Simulation summary

AM05 predicts that Ca2Y2CBi2 in P-6m2 (remark: doubtful: it includes the strain energy of another functional's geometry) has a ΔHf of -0.32 eV atom⁻¹.